Calculated properties

When the point defect v_U⁰ in CdO4U (#65) (24-atom host supercell) is calculated with GGA-PBEsol (remark: doubtful: the moment doesn't fit the electron count, so bands are partly filled on this k-mesh), the net spin moment of the cell is 2.486 μB and the largest spin moment on one atom is 0.811 μB.
When the point defect Cu_Ca in brownmillerite Al2Ca2O5 (1/8 substitution) is calculated with DFT-LDA, the net spin moment of the cell is 1 μB and the largest spin moment on one atom is 0.567 μB.
When the point defect As_Se (next to 4 Zn) in ordered Cd0.5Zn0.5S0.25Se0.75 (#156) (1/12 substitution) is calculated with DFT-LDA (remark: doubtful), the net spin moment of the cell is 0.425 μB and the largest spin moment on one atom is 0.067 μB.
We ran PBEsol+SOC on substitutional vanadium on the Ge site (6-fold site) in CaGe2O5 (#55) (1/8 substitution) and found that its net spin moment of the cell is 1 μB, its largest spin moment on one atom is 0.943 μB and its largest orbital moment on one atom, in size is 0.030 μB.
We ran r2SCAN+rVV10 on Ag substituting for Zn in wurtzite ZnSe (P63mc) (1 in 18) (remark: doubtful) and found that its net spin moment of the cell is 0.267 μB and its largest spin moment on one atom is 0.040 μB.
When the point defect Ce_Gd in anti-ThCr2Si2-type BiGd2O2 (doped with 25% cerium) is calculated with HISS, the net spin moment of the cell is 21.78 μB and the largest spin moment on one atom is 6.859 μB.
When the point defect Br_O (next to 1 W) in wolframite-type MgO4W (1/16 substitution) is calculated with r2SCAN meta-GGA, the net spin moment of the cell is 1 μB.
When the point defect Mn_Sc in AlB2-type B2Sc (#191) (1/8 substitution) is calculated with HSEsol (remark: doubtful), the net spin moment of the cell is 3.449 μB.